First-principles data

compound & symmetry & system & functional & result \\
\hline
La2Mn6Rh7RuO24 & R-3 & - & HSE06 hybrid DFT & volume 10.5 Å³/atom \\
La$_{4}$SiO$_{2}$ & I4/mmm & (109) face & r2SCAN meta-GGA & work function 2.69 eV \\
CrNbI6 & R3 & - & r2SCAN meta-GGA & density 4.91 g/cm³; energy above competing phases 25 meV/atom; cohesive energy 2.80 eV/atom \\
diamond-cubic Ge & Fd-3m & - & r2SCANh & calculated band gap 0.87 eV \\
Ba$_{2}$Bi$_{2}$O$_{5}$ & P2$_{1}$/c & - & HSE06 (on a learned potential's structures, which DFT didn't relax again where its forces were small, with any size correction from that potential's own relaxations, and in HSE06's lattice) & migration barrier for interstitial Cu along the easiest path, by HSE06 0.705 eV \\
MnCo4Ga5 & P4/mmm & (001) surface & r2SCAN meta-GGA & surface energy 1.48 J/m2 \\
Sc$_{3}$Ni$_{2}$Ir & P$\bar{3}$m1 & (11$\bar{2}$0) face & r2SCAN+rVV10 & surface energy 1.78 J/m2 \\
CdAlSbSe & I2$_{1}$2$_{1}$2$_{1}$ & - & r2SCAN meta-GGA & formation energy -0.51 eV/atom \\
Er$_{5}$GeS$_{4}$ & I4/m & - & r2SCAN meta-GGA & formation energy -2.06 eV/atom \\
Ti$_{2}$TaMo$_{2}$ & R$\bar{3}$m & (10$\bar{1}$7) face & r2SCAN meta-GGA & work function 3.62 eV \\
Ca$_{3}$V$_{2}$O$_{7}$ & Cmc2$_{1}$ & - & r2SCAN+U & largest atomic moment 0.77 μB \\
D03-ordered Fe$_{3}$Al & - & (210) face & r2SCAN meta-GGA & work function 4.31 eV \\